Computed values

- glassy 86SiO2-14ZrO2 (mol%): r2SCAN+rVV10 (remark: a learned potential made the glass) density 2.528 g/cm³, Young's modulus (Y) 63.6 GPa, mean cation coordination number 4.13, average bond distance 1.684 angstrom, E_form -3.03 eV/atom
- glassy 91TiO2-9SiO2 (mol%): r²SCAN (remark: a learned potential made the glass) dielectric constant κ (static) 29.8
- amorphous Ge36As13Se28Te23: r2SCAN with HSE06's shift (remark: a learned potential made the glass; this method failed a lab check: Tauc gap, between like materials) computed optical gap E_opt from Tauc extrapolation 0.895 eV
- glassy 48ZnO-35.1SiO2-17In2O3 (mol%): r2SCAN+rVV10 (remark: a learned potential made the glass) density 4.937 g/cm³, Young's modulus (Y) 92.2 GPa, mean cation coordination number 4.58, average bond distance 1.958 angstrom, E_form -2.13 eV/atom
- glassy 84.4TiO2-15.6Nb2O5 (mol%): r2SCAN with HSE06's shift (remark: a learned potential made the glass) computed optical gap E_opt from Tauc extrapolation 4.09 eV, refractive index at a wavelength of 633 nm 2.363
- glassy Si0.94Ti0.06O1.063N0.624: a learned potential density 2.647 g/cm³, atomic number density ρ0 77.87 atoms/nm³, mean cation coordination number 4.031
- glassy Al0.75Ba0.25O1.069N0.204: r2SCAN with HSE06's shift (remark: a learned potential made the glass) computed optical gap E_opt from Tauc extrapolation 4.61 eV, refractive index at a wavelength of 633 nm 1.764
- glassy 60.8HfO2-28.7SiO2-10.5Al2O3 (mol%): r²SCAN (remark: a learned potential made the glass) dielectric constant κ (static) 11.5
- amorphous Si68Al20La12 oxynitride with 22% N: a learned potential density 3.114 g/cm³, atomic number density ρ0 74.44 atoms/nm³, mean cation coordination number 4.378
- amorphous Hf57Al43 oxynitride with 50% N: r2SCAN with HSE06's shift (remark: a learned potential made the glass) computed optical gap E_opt from Tauc extrapolation 3.58 eV, refractive index at a wavelength of 633 nm 2.256
- glassy 62.6In2O3-24.3Ga2O3-13.1HfO2 (mol%): r2SCAN+rVV10 (remark: a learned potential made the glass) density 6.769 g/cm³, Young's modulus (Y) 114 GPa, mean cation coordination number 5.46, average bond distance 2.098 angstrom, E_form -2.01 eV/atom
- glassy 51.3HfO2-36.9ZrO2-9.2TiO2-2.6Al2O3 (mol%): r2SCAN+rVV10 (remark: a learned potential made the glass) density 7.312 g/cm³, Young's modulus (Y) 142 GPa, mean cation coordination number 6.38, average bond distance 2.093 angstrom, E_form -3.65 eV/atom
- glassy Zr0.8Si0.2O1.634N0.244: r²SCAN (remark: a learned potential made the glass) dielectric constant κ (static) 20.8
- glassy 56.1ZnO·23.7Ga2O3·20.1In2O3: r2SCAN+rVV10 (remark: a learned potential made the glass) density 5.823 g/cm³, Young's modulus (Y) 99.3 GPa, mean cation coordination number 4.65, average bond distance 2.008 angstrom, E_form -1.78 eV/atom
- glassy 61.1SnO2-24.3Al2O3-14.6In2O3 (mol%): r²SCAN (remark: a learned potential made the glass) dielectric constant κ (static) 12.4
- glassy As41Se46S13: r2SCAN+rVV10 (remark: a learned potential made the glass) density 4.166 g/cm³, Young's modulus (Y) 14.8 GPa, average number of nearest neighbors per atom 2.42, average bond distance 2.398 angstrom, E_form -0.0447 eV/atom
- glassy 80.2TiO2-9.9Nb2O5-9.9SiO2 (mol%): r²SCAN (remark: a learned potential made the glass) dielectric constant κ (static) 24.5
- amorphous Zr60La18Nb13Ta9 oxide: r²SCAN (remark: a learned potential made the glass) dielectric constant κ (static) 23.6
- glassy 90SiO2-10TiO2 (mol%): a learned potential density 2.229 g/cm³, atomic number density ρ0 64.88 atoms/nm³, mean cation coordination number 4.015
- glassy Ge40Se40.2Te19.8: r2SCAN+D3 (remark: a learned potential made the glass) E_form -0.0999 eV/atom
- glassy 38.1TiO2-30.9ZrO2-27.8HfO2-3.1Ta2O5 (mol%): r2SCAN with HSE06's shift (remark: a learned potential made the glass) computed optical gap E_opt from Tauc extrapolation 4.29 eV, refractive index at a wavelength of 633 nm 2.249
- amorphous Ge23Sb22In6Se49: r2SCAN+rVV10 (remark: a learned potential made the glass) density 5.200 g/cm³, Young's modulus (Y) 28.7 GPa, average number of nearest neighbors per atom 3.00, average bond distance 2.606 angstrom, E_form -0.177 eV/atom
- glassy Ge8Te75Se17: r2SCAN+rVV10 (remark: a learned potential made the glass) density 5.424 g/cm³, Young's modulus (Y) 17.7 GPa, average number of nearest neighbors per atom 2.36, average bond distance 2.719 angstrom, E_form 0.0662 eV/atom
- amorphous Hf41Ta37Ge22 oxide: r²SCAN (remark: a learned potential made the glass) dielectric constant κ (static) 15.7